According to Boltzmann equation in r2SCAN, rhombohedral LN (space group R3c, no. 161) has a wave-like tunneling fraction of the lattice thermal conductivity at 300 K from the Boltzmann transport equation with r2SCAN of 10.00 %, a ratio of largest to smallest principal lattice thermal conductivity at 300 K from the phonon Boltzmann equation at the r²SCAN level of 1.34, a 300 K lattice thermal conductivity (LTC) in the lowest-κ direction from r2SCAN Boltzmann transport calculations of 4.12 W/(m·K), a mean relative phonon linewidth at 300 K (BTE, r2SCAN) of 3.00 % and a r2SCAN direction-averaged lattice thermal conductivity κ<sub>L</sub> at 300 K of 4.6 W/(m·K). When it is measured, the thermal conductivity is 4.6 W/(m K).
According to Boltzmann equation in r2SCAN, Ru<sub>2</sub>Y<sub>5</sub>O<sub>12</sub> (space group C2/m, no. 12) has a wave-like tunneling fraction of the lattice thermal conductivity at 300 K from the Boltzmann transport equation with r2SCAN of 4.55 % and a mean relative phonon linewidth at 300 K (BTE, r2SCAN) of 1.38 %.
According to Boltzmann equation in r2SCAN, CdMg<sub>2</sub>O<sub>3</sub> (space group P-3m1, no. 164) has a wave-like tunneling fraction of the lattice thermal conductivity at 300 K from the Boltzmann transport equation with r2SCAN of 3.74 %, a ratio of largest to smallest principal lattice thermal conductivity at 300 K from the phonon Boltzmann equation at the r²SCAN level of 1.47, a 300 K lattice thermal conductivity (LTC) in the lowest-κ direction from r2SCAN Boltzmann transport calculations of 7.92 W/(m·K), a mean relative phonon linewidth at 300 K (BTE, r2SCAN) of 1.88 % and a directionally averaged lattice thermal conductivity κ<sub>L</sub> at 300 K from the r2SCAN phonon BTE of 10.41 W/(m·K).
At the Boltzmann equation in r2SCAN level, GeSi (space group P2<sub>1</sub>, no. 4) shows a wave-like tunneling fraction of the lattice thermal conductivity at 300 K from the Boltzmann transport equation with r2SCAN of 0.46 %, a ratio of largest to smallest principal lattice thermal conductivity at 300 K from the phonon Boltzmann equation at the r²SCAN level of 1.09, a 300 K lattice thermal conductivity (LTC) in the lowest-κ direction from r2SCAN Boltzmann transport calculations of 31.70 W/(m·K), a mean relative phonon linewidth at 300 K (BTE, r2SCAN) of 0.34 % and a r2SCAN direction-averaged lattice thermal conductivity κ<sub>L</sub> at 300 K of 33.4 W/(m·K).
At the Boltzmann equation in r2SCAN level, Lu<sub>3</sub>GdO<sub>6</sub> (space group Ibca, no. 73) shows a wave-like tunneling fraction of the lattice thermal conductivity at 300 K from the Boltzmann transport equation with r2SCAN of 5.15 % and a mean relative phonon linewidth at 300 K (BTE, r2SCAN) of 1.43 %.
According to Boltzmann equation in r2SCAN+rVV10, In<sub>3</sub>CuP<sub>2</sub>Te<sub>2</sub> (space group P-4m2, no. 115) has a wave-like tunneling fraction of the lattice thermal conductivity at 300 K from the Boltzmann transport equation with r2SCAN of 0.46 %, a ratio of largest to smallest principal lattice thermal conductivity at 300 K from the phonon Boltzmann equation at the r²SCAN level of 1.58, a 300 K lattice thermal conductivity (LTC) in the lowest-κ direction from r2SCAN Boltzmann transport calculations of 7.88 W/(m·K), a mean relative phonon linewidth at 300 K (BTE, r2SCAN) of 0.80 % and an average κ<sub>lat</sub> (r2SCAN+vdW, 300 K) of 10.93 W/(m·K).
According to Boltzmann equation in r2SCAN, TiPt<sub>2</sub>O<sub>6</sub> (space group Pnnm, no. 58) has a wave-like tunneling fraction of the lattice thermal conductivity at 300 K from the Boltzmann transport equation with r2SCAN of 4.51 %, a κ<sub>L</sub>,max/κ<sub>L</sub>,min (r2SCAN, 300 K) of 4.4, a lowest directional κ<sub>L</sub> at 300 K (r2SCAN) of 6.22 W/(m·K), a r2SCAN average phonon linewidth-to-frequency ratio at 300 K of 3.8 % and a directionally averaged lattice thermal conductivity κ<sub>L</sub> at 300 K from the r2SCAN phonon BTE of 13.56 W/(m·K).
According to Boltzmann equation in r2SCAN, Ca2Nb2O7 (space group P21) has a wave-like tunneling fraction of the lattice thermal conductivity at 300 K from the Boltzmann transport equation with r2SCAN of 34.13 %, a ratio of largest to smallest principal lattice thermal conductivity at 300 K from the phonon Boltzmann equation at the r²SCAN level of 1.89, a 300 K lattice thermal conductivity (LTC) in the lowest-κ direction from r2SCAN Boltzmann transport calculations of 1.64 W/(m·K), a mean relative phonon linewidth at 300 K (BTE, r2SCAN) of 2.92 % and a r2SCAN direction-averaged lattice thermal conductivity κ<sub>L</sub> at 300 K of 2.4 W/(m·K).
According to Boltzmann equation in r2SCAN, W<sub>2</sub>Ti<sub>3</sub>O<sub>12</sub> (space group Pbcn, no. 60) has a wave-like tunneling fraction of the lattice thermal conductivity at 300 K from the Boltzmann transport equation with r2SCAN of 62.05 % and a r2SCAN average phonon linewidth-to-frequency ratio at 300 K of 6.6 %.
At the Boltzmann equation in r2SCAN level, V<sub>3</sub>CuO<sub>8</sub> (space group P-1, no. 2) shows a wave-like tunneling fraction of the lattice thermal conductivity at 300 K from the Boltzmann transport equation with r2SCAN of 6.05 % and a r2SCAN average phonon linewidth-to-frequency ratio at 300 K of 2.3 %.
At the Boltzmann equation in r2SCAN level, Al<sub>2</sub>Au<sub>2</sub>SrBa<sub>2</sub>O<sub>5</sub> (space group P1, no. 1) shows a wave-like tunneling fraction of the lattice thermal conductivity at 300 K from the Boltzmann transport equation with r2SCAN of 30.00 %, a ratio of largest to smallest principal lattice thermal conductivity at 300 K from the phonon Boltzmann equation at the r²SCAN level of 1.07, a 300 K lattice thermal conductivity (LTC) in the lowest-κ direction from r2SCAN Boltzmann transport calculations of 0.88 W/(m·K), a r2SCAN average phonon linewidth-to-frequency ratio at 300 K of 2.7 % and a directionally averaged lattice thermal conductivity κ<sub>L</sub> at 300 K from the r2SCAN phonon BTE of 0.91 W/(m·K).
According to Boltzmann equation in r2SCAN, scheelite-type YAsO4 (space group I41/a) has a wave-like tunneling fraction of the lattice thermal conductivity at 300 K from the Boltzmann transport equation with r2SCAN of 2.59 %, a ratio of largest to smallest principal lattice thermal conductivity at 300 K from the phonon Boltzmann equation at the r²SCAN level of 1.47, a 300 K lattice thermal conductivity (LTC) in the lowest-κ direction from r2SCAN Boltzmann transport calculations of 8.86 W/(m·K), a mean relative phonon linewidth at 300 K (BTE, r2SCAN) of 1.06 % and a directionally averaged lattice thermal conductivity κ<sub>L</sub> at 300 K from the r2SCAN phonon BTE of 11.65 W/(m·K).
According to Boltzmann equation in r2SCAN+rVV10, orthorhombic silicon diarsenide (space group Pbam, no. 55) has a wave-like tunneling fraction of the lattice thermal conductivity at 300 K from the Boltzmann transport equation with r2SCAN of 0.00 %, a ratio of largest to smallest principal lattice thermal conductivity at 300 K from the phonon Boltzmann equation at the r²SCAN level of 24.25, a 300 K lattice thermal conductivity (LTC) in the lowest-κ direction from r2SCAN Boltzmann transport calculations of 1.76 W/(m·K), a mean relative phonon linewidth at 300 K (BTE, r2SCAN) of 0.40 % and a directionally averaged lattice thermal conductivity κ<sub>L</sub> at 300 K from the r2SCAN phonon BTE of 16.66 W/(m·K).
At the Boltzmann equation in r2SCAN+rVV10 level, AlCdCuTe<sub>3</sub> (space group Cm, no. 8) shows a wave-like tunneling fraction of the lattice thermal conductivity at 300 K from the Boltzmann transport equation with r2SCAN of 0.98 %, a ratio of largest to smallest principal lattice thermal conductivity at 300 K from the phonon Boltzmann equation at the r²SCAN level of 1.27, a 300 K lattice thermal conductivity (LTC) in the lowest-κ direction from r2SCAN Boltzmann transport calculations of 5.00 W/(m·K), a mean relative phonon linewidth at 300 K (BTE, r2SCAN) of 1.46 % and an average κ<sub>lat</sub> (r2SCAN+vdW, 300 K) of 5.5 W/(m·K).
At the Boltzmann equation in r2SCAN level, Re<sub>2</sub>WZrN<sub>6</sub> (space group R3, no. 146) shows a wave-like tunneling fraction of the lattice thermal conductivity at 300 K from the Boltzmann transport equation with r2SCAN of 14.53 % and a mean relative phonon linewidth at 300 K (BTE, r2SCAN) of 3.62 %.
According to Boltzmann equation in r2SCAN+rVV10, CsNdS2 (space group P63/mmc) has a wave-like tunneling fraction of the lattice thermal conductivity at 300 K from the Boltzmann transport equation with r2SCAN of 2.00 %, a ratio of largest to smallest principal lattice thermal conductivity at 300 K from the phonon Boltzmann equation at the r²SCAN level of 1.79, a 300 K lattice thermal conductivity (LTC) in the lowest-κ direction from r2SCAN Boltzmann transport calculations of 2.26 W/(m·K), a mean relative phonon linewidth at 300 K (BTE, r2SCAN) of 1.70 % and an average κ<sub>lat</sub> (r2SCAN+vdW, 300 K) of 3.45 W/(m·K).